{"formula": "4H-SiC(000-1) terminated by one H per top-layer C atom, after adsorption of 12.2 O nm⁻²", "case": "reaction O(g) → O(surface), 0.98 nm² surface cell", "xc": "RPBE//r2SCAN+rVV10", "remark": "r2SCAN+rVV10 missed its lab check on metals; a rebuilt layer, which a real surface needn't reach; on the hexagonally stacked one of this polytype's two terraces", "coverage-averaged reaction energy, 0 → this coverage [eV]": -5.51}
{"formula": "a-InGaZnO (In:Ga:Zn = 4:1:1)", "case": "O atom (bonded to 3 In; 3.10 Å from the defect) at an O vacancy holding one H (charge -1; as H on metal; the missing O was bonded to 4 In; nearest metals In at 1.9 Å, In at 1.9 Å, In at 2.2 Å, In at 2.7 Å and In at 3.9 Å)", "xc": "r2SCAN", "remark": "such values missed their lab check; a learned potential made the glass; it may ionize in a larger cell; metals trap two of the electrons, and in HSE06 such forms are almost never as stable as charge +1", "oxygen-17 quadrupolar coupling C_Q [MHz]": 5.12, "asymmetry parameter η of the electric field gradient tensor": 0.33}
{"formula": "amorphous gallium zinc oxide with an atomic Ga:Zn ratio of 1:2", "case": "O atom (bonded to 1 Ga and 3 Zn; 3.29 Å from the defect) at interstitial H (charge -1; as H on metal; nearest metals Zn at 1.7 Å, Zn at 1.8 Å, Zn at 2.7 Å, Zn at 3.0 Å and Zn at 3.3 Å)", "xc": "r2SCAN", "remark": "such values missed their lab check; a learned potential made the glass; usually not the lowest form at this charge; includes a lasting rearrangement of the glass", "oxygen-17 quadrupolar coupling C_Q [MHz]": 1.96, "asymmetry parameter η of the electric field gradient tensor": 0.81}
{"formula": "V_N + H near the Al2O3/Al0.25Ga0.75N(0001) interface", "case": "interface 1 (Al2O3 on Ga-polar Al0.25Ga0.75N(0001)), 1.5 Å into the Al0.25Ga0.75N", "xc": "r2SCAN", "remark": "one site in one model; the defect moves or rebonds away from this site; includes a wider rearrangement of the stack; an unsure charge correction; the passivant doesn't stay bonded at the defect; its depth differs with its charge; not checked against measurements", "hydrogen binding energy relative to the interstitial 5.0 Å inside Al0.25Ga0.75N, with the Fermi level at the valence band maximum of Al0.25Ga0.75N (positive if bound) [eV]": 0.18, "H binding energy, interstitial reference 5.0 Å into the Al0.25Ga0.75N (positive = bound), E_F at the Al0.25Ga0.75N midgap [eV]": 0.18}
{"formula": "ZrSiO4", "sg": "I41/amd", "case": "P on Si's site, charge -2, spin 1/2, about C1 symmetry, nucleus: Zr with 8 O at 2.10 to 2.34 Å, 3.1 Å from the atom with the most spin", "xc": "HSE06", "remark": "this charge is never the stable one", "⁹¹Zr quadrupole coupling constant C_Q [MHz]": 33.4, "η_Q": 0.80, "site spin magnetisation (Voronoi-cell integration) [electrons]": 0.033, "net s-electron spin within the atom's projector augmented-wave sphere [electrons]": 0.002, "d-projected spin magnetization within the atom's PAW sphere [electrons]": 0.027}
{"formula": "hydrogen-passivated Si0.5Ge0.5(100)-2×1 surface with a single H bonded to every dimer atom", "case": "etch step (*Si)GeF3 + HF(g) + H2O(g) → *SiH + GeF4(g) + H2O(g) (HF breaking the last Ge-Si back bond, with H2O as the proton's relay; once the site has reacted with 2 HF), reacting Ge initially has nearest neighbors F at 1.73, 1.75 and 1.75 Å and Si at 2.39 Å and loses its bond to the one at 2.39 Å, 1.22 nm² cell", "xc": "HSE06-D3(BJ)//r2SCAN+rVV10", "remark": "its k-points omit Γ, so the gap may be too wide; one random arrangement of the alloy", "computed electronic gap of the starting thin slab model, counting surface states [eV]": 2.22, "highest occupied orbital energy of the initial slab on the absolute vacuum scale [eV]": -5.89, "lowest unoccupied orbital energy of the initial slab on the absolute vacuum scale [eV]": -3.67, "computed thin-slab energy gap at the reaction saddle point, taking surface states into account [eV]": 1.78}
{"formula": "ordered Mg0.75Cd0.25Te", "sg": "P-43m", "case": "Ga(Cd) center, ordered alloy", "xc": "r2SCAN+rVV10", "remark": "this charge state isn't settled", "gallium Bader net charge at a total defect charge of +1 [e]": 0.77, "gallium Bader net charge at a total defect charge of -1 [e]": 0.24}
{"formula": "hydroxylated hexagonal La2O3(0001), with 10.0 OH per nm²", "case": "Cl atom (bonded to Hf, and to La of the surface) of intact adsorbed HfCl4, coverage 0.83 per nm²", "xc": "r2SCAN ΔSCF on r2SCAN+rVV10 geometries", "remark": "not checked against measurements; one of several forms of this termination; the surface is metastable, as it has a lower form; a bond of the surface opens; a little less sure, as it converged slowly", "chemical shift ΔE_b of the chlorine 2p3/2 binding energy relative to chlorine bonded to hafnium in HfCl4 vapour [eV]": -3.73, "final-state contribution to the Cl 2p3/2 core-level shift relative to Cl bonded to Hf in gas-phase HfCl4 [eV]": -1.18}
{"formula": "a-TiSi2O6", "case": "one CO molecule, site of lowest insertion energy in one supercell, nearest atom of the unperturbed glass 2.62 Å from its center, tightest contact C–Ti 2.60 Å, thermal motion neglected", "xc": "r2SCAN+rVV10", "remark": "a learned potential made the glass; bonds of the glass change; counted from a lower form of the glass", "Bader charge q_mol of the molecule [e]": 0.00, "length of the intramolecular bond (r_intra) [Å]": 1.133, "maximum displacement d_max of any glass atom [Å]": 0.55, "host strain energy [eV]": 0.17}
{"formula": "monoclinic ZrO2", "case": "(Hf(Zr) + Nb(Zr)) complex, charge -1, spin 1, about C1 symmetry, nucleus: O with 2 Zr at 2.01 to 2.09 Å and 1 Nb at 2.14 Å, 2.14 Å from the atom with the most spin", "xc": "DD-PBE0 on HSE06 geometries", "isotropic part of the ¹⁷O hyperfine tensor [MHz]": 3.15, "axial component of the ¹⁷O hyperfine tensor, (A∥ − A_iso)/2 [MHz]": -1.33, "¹⁷O quadrupole coupling constant [MHz]": -1.39, "site spin magnetisation (Voronoi-cell integration) [electrons]": 0.070}
{"formula": "bond cleavage in SiH3N(CH3)2* giving SiH2N(CH3)2* + H* on Si-terminated C54-TiSi2(111) after preadsorption of 8.8 Br atoms nm⁻²", "case": "surface cell area 1.36 nm²", "xc": "harmonic transition-state theory on rev-vdW-DF2", "remark": "this method missed its lab check on clean surfaces' barriers; the surface itself rearranges; an adsorbed state may be short-lived; it may split as it lands; the layer has a lower arrangement that the search missed; the search may have missed a lower arrangement of the layer; may include a further rebuilding of the surface; the layer is metastable; may be too fast, as any rise to the separated fragments isn't counted", "base-10 logarithm of the forward reaction rate constant in s⁻¹ at 200 °C": -2.8, "base-10 logarithm of the forward reaction rate constant in s⁻¹ at 300 °C": -0.3, "base-10 logarithm of the forward reaction rate constant in s⁻¹ at 400 °C": 1.5}
{"formula": "SiO2-covered Si(001)", "case": "Si atom (bonded to 4 Si at 2.35 to 2.54 Å; 4.2 Å from the defect's centre; 6.6 Å into the Si from the other interface) at interstitial H (charge -1; 8.9 Å into the Si from the interface) in a stack", "xc": "HSE06 ΔSCF", "remark": "atoms' shifts narrowly missed their lab check; one small model of the interface; the frozen core made Si's shifts 12% too large in test molecules", "Si 2p CLS vs. the same atom with the defect absent [eV]": -0.78}
{"formula": "S_1 on clean GaN(10-10)", "xc": "transition-state theory on r2SCAN+rVV10", "remark": "this method missed its lab check on barriers; the search for paths was incomplete; assumes that the spin changes freely along the path", "hop frequency per pathway in the easiest direction at 25 °C [s⁻¹]": 1.6e-10, "hop frequency per pathway in the easiest direction at 100 °C [s⁻¹]": 6.8e-06, "hop frequency per pathway in the easiest direction at 250 °C [s⁻¹]": 1.3, "hop frequency per pathway in the easiest direction at 400 °C [s⁻¹]": 1100}
{"formula": "(100) surface of TiN, bare before 2.8 N per nm² were replaced by O", "case": "recoil ejection of TiO from the surface, outward-normal kick to the whole TiO group incl. shared ligands, 3 Ti-N, 1 Ti-O and 4 O-Ti bonds to the surface, Ti 0.22 Å below the highest atom, 0.71 nm² cell, 0 K", "xc": "r2SCAN", "remark": "not checked against measurements", "single-point removal energy of neutral TiO with no geometry optimization [eV]": 11.79}
{"formula": "a free-standing (011) film of 6 cation layers cut from polar orthorhombic (Pca21) Hf0.5Zr0.5O2", "case": "polar axis c, Hf and Zr in alternate planes, with 3 H2O taken up on each face and 1 × (H⁺ taken off on the positive face and H⁺ added on the negative face) per 37 Å² cell", "xc": "LDA on r2SCAN+rVV10 geometries", "remark": "not checked against measurements; the bare film is only metastable", "energy change per cell on H2O uptake, relative to the bare film (negative if favourable) [eV]": -11.690}
{"formula": "the reaction Pt(CH2CHCH2)2* → Pt(CH2CHCH2)(CH2CHCH)* + H* on Pt(111)", "xc": "optB88-vdW//rev-vdW-DF2", "remark": "this method puts whole depositions too far uphill", "energy change of the surface reaction, each species adsorbed on its own [eV]": 0.13}
{"formula": "gaseous MoH5", "case": "name: molybdenum pentahydride", "xc": "G0W0@ωB97X-D3(BJ)//ωB97X-D3(BJ)", "remark": "not checked against measurements", "ionization energy of occupied level 1, counted from the highest, degenerate levels grouped [eV]": 9.0, "ionization energy of occupied level 2, counted from the highest, degenerate levels grouped [eV]": 10.5, "ionization energy of occupied level 3, counted from the highest, degenerate levels grouped [eV]": 10.8, "ionization energy of occupied level 4, counted from the highest, degenerate levels grouped [eV]": 11.6, "ionization energy of occupied level 5, counted from the highest, degenerate levels grouped [eV]": 11.8, "ionization energy of occupied level 6, counted from the highest, degenerate levels grouped [eV]": 12.0}
{"formula": "C2H2* → CHC* + H* on Al-precovered Al/Ir-terminated IrAl(110) (15.6 Al/nm²)", "case": "surface cell area 1.02 nm²", "xc": "rev-vdW-DF2", "remark": "this method missed its lab check on clean surfaces' barriers", "forward barrier E_a,fwd, referenced to the adsorbed reactant [eV]": 1.75, "reverse activation energy relative to the separately adsorbed products [eV]": 0.86, "transition-state level on the energy profile, with the gas-phase reactant as zero [eV]": -0.40, "E_TS(covered) − E_TS(clean), both relative to the gas phase [eV]": 0.68}
{"formula": "bare α-Al2O3(0001)", "case": "F atom (bonded to C) of intact adsorbed CH2F2, coverage 0.73 per nm²", "xc": "HSE06 ΔSCF on r2SCAN+rVV10 geometries", "remark": "not checked against measurements", "chemical shift ΔE_b of the fluorine 1s binding energy relative to fluorine bonded to carbon in CH2F2 vapour [eV]": 0.23}
{"formula": "TaN", "sg": "P-62m", "case": "sulfur diffusing interstitially, kick-out configuration with S in place of N at the energy minimum, transport along the fastest axis [001]", "xc": "RPBE + harmonic transition-state theory on rescaled r2SCAN geometries and vibrations", "remark": "not checked against measurements; the small cell strains the interstitial, raising its energy; the small cell strains the saddle, raising its energy; one saddle of the network is mostly a move of host atoms, with an assumed prefactor; a lower path may have been missed; most of the impurity would be trapped at vacancies, so a measured diffusivity would be lower", "base-10 logarithm of the diffusivity D (m²/s) at 100 °C": -64.2, "base-10 logarithm of the diffusivity D (m²/s) at 400 °C": -38.9, "base-10 logarithm of the diffusivity D (m²/s) at 800 °C": -27.1, "Arrhenius activation energy E_a of diffusion at 400 °C [eV]": 4.22, "log10 of the diffusion pre-exponential factor D_0 (m²/s) at 400 °C": -7.3}
{"formula": "wurtzite ZnO with Mn on 25% of the cation sites", "case": "stress-free, one quasi-random Zn36Mn12O48 cell, lowest unconstrained path found for polarization reversal in 48 formula units", "xc": "r2SCAN+rVV10", "remark": "an electronic state is unsure", "transition-state volume per cation [Å3]": 24.56, "(c/a)_TS": 1.587}
{"formula": "adsorbate-free Al(111)", "case": "O atom (bonded to C, and to Al of the surface; one of 2 alike) of intact adsorbed CO2, at a coverage of 0.91/nm²", "xc": "PBEsol ΔSCF on r2SCAN+rVV10 geometries", "remark": "its lab check passed, but had no case like this; at best metastable, as a reacted form is lower", "O 1s BE (vs. E_F, one-point calibration to experiment) [eV]": 531.25}
{"formula": "amorphous In-Ga-Zn oxide (In:Ga:Zn = 3:1:1)", "case": "O atom (bonded to 4 In; 3.11 Å from the defect) at interstitial H (charge -1; as a hydroxyl; nearest metals Ga at 2.4 Å, In at 2.5 Å, In at 2.6 Å, Ga at 2.9 Å and In at 3.1 Å)", "xc": "LAK on r2SCAN geometries", "remark": "such values missed their lab check; a learned potential made the glass; it may ionize in a larger cell; metals trap two of the electrons, and in HSE06 such forms are almost never as stable as charge +1; includes a lasting rearrangement of the glass; the sign means little, as η is near 1", "oxygen-17 quadrupolar coupling C_Q [MHz]": -2.27}
{"formula": "Co", "sg": "Fm-3m", "case": "[110] tensile deformation with full transverse and shear relaxation", "xc": "PBEsol", "remark": "past the first instability in PBEsol", "true stress at 6.2% tensile strain [GPa]": 12.8, "true stress at 7.5% tensile strain [GPa]": 13.6, "true stress at 8.6% tensile strain [GPa]": 13.9, "true stress at 10% tensile strain [GPa]": 13.5, "true stress at 12.5% tensile strain [GPa]": 9.50}
{"formula": "amorphous In-Ga-Zn oxide (In:Ga:Zn = 5:1:3)", "case": "11 O atoms (those within 4 Å of the defect) at an O vacancy (charge +2; the missing O was bonded to 3 In and 1 Zn; nearest metals Zn at 2.2 Å, In at 2.4 Å, In at 2.5 Å, In at 2.6 Å and In at 3.0 Å)", "xc": "r2SCAN", "remark": "not checked against measurements; a learned potential made the glass; without the cell's charged background, about 0.2 eV higher per unit of positive charge", "average initial-state O 1s BE shift vs. the same atoms in the defect-free cell [eV]": 0.18}
{"formula": "Pd(111) with 1.0 Cl/nm² on the terrace", "case": "etch step *PdCl + *Cl → PdCl2(g) (the Pd is an adatom, and takes Cl from the terrace), 1.05 nm² surface cell", "xc": "r2SCAN+rVV10", "remark": "r2SCAN+rVV10's magnetism here may be an artefact", "zero-point correction to the activation barrier [eV]": -0.01}
{"formula": "O vacancy with Mg in place of Hf beside it near the interface of amorphous HfO2 on amorphous SiO2", "case": "distance from interface 1 into the amorphous HfO2: 0.3 Å", "xc": "r2SCAN", "remark": "one site in one model; a lower structure may be missing; not checked against measurements", "passivation reaction energy (negative if exothermic) exchanging atoms with hcp Mg and hcp Hf (Fermi level at mid-gap of amorphous HfO2) [eV]": 0.88}
{"formula": "free sheet of graphene", "case": "one impact of a neutral 25 eV Ar atom, incident along the normal, aimed at a point 0.1 Å from the highest C atom, on a line that passes 0.10 Å from C at the top and 1.36 Å from C at the top, slab at 0 K, depths below the host's highest atom, negative above it", "xc": "r2SCAN molecular dynamics", "remark": "one trajectory, not a mean", "potential energy change at 1.2 fs [eV]": -0.03, "potential energy change at 7.1 fs [eV]": 0.19, "potential energy change at 13.1 fs [eV]": 2.19, "potential energy change at 19.8 fs [eV]": 9.42, "potential energy change at 23.1 fs [eV]": 12.49, "potential energy change at 33.3 fs [eV]": 14.22}
{"formula": "dangling bond of Ge3≡Ge• type near the Ge(001)/SiO2 interface", "case": "0.7 Å into the Ge from interface 1, total charge 0, reaction: Ge• + NH3 → Ge-NH2 + H", "xc": "RPBE", "remark": "one path at one site in one model; the released atom ends up bonded, not free; the bonds that change differ from those named; the end differs between HSE06 and r2SCAN; not checked against measurements", "formation energy of the final state from the neutral dangling bond and gas-phase NH3 [eV]": 1.45}
{"formula": "reaction Ir(MeCp)(cod)* → Ir(cyclo[C(CH2)CHCHCHCH])(cod)* + H* on Ir(111) precovered with 5.0 O per nm²", "case": "1.61 nm² cell, cod: 1,5-cyclooctadiene", "xc": "harmonic transition-state theory on rev-vdW-DF2", "remark": "this method missed its lab check on clean surfaces' barriers; may be too fast, as any rise to the separated fragments isn't counted", "base-10 logarithm of the forward reaction rate constant in s⁻¹ at 200 °C": 6.3, "base-10 logarithm of the forward reaction rate constant in s⁻¹ at 300 °C": 7.5, "base-10 logarithm of the forward reaction rate constant in s⁻¹ at 400 °C": 8.3}
{"formula": "gas-phase dissociation VH(OEt)3 → V(OEt)3 + H", "xc": "r2SCAN-D4//ωB97X-D3(BJ)", "remark": "not checked against measurements", "D_0 [eV]": 2.40}
{"formula": "GaSe-type In2SeTe homobilayer with Se-terminated inner faces, Te-terminated outer faces and In pairs mid-layer, sliding from the AbbA BccB to the AbbA CaaC stacking", "case": "registry given bottom first, anions in caps", "xc": "r2SCAN+rVV10", "remark": "not checked against measurements", "unit-cell parameter frozen at the single-layer value [Å]": 4.154, "magnitude of the electrostatic potential step across a lone GaSe-type In2SeTe layer on this lattice [V]": 0.290, "change in the electrostatic potential jump, upper minus lower vacuum [mV]": -49.4, "switchable 2D polarisation (half the magnitude of the change in vertical dipole per unit area) [pC/m]": 0.218, "interlayer E_bind [meV Å⁻²]": 14.98, "sliding energy barrier [meV per unit cell]": 25.08}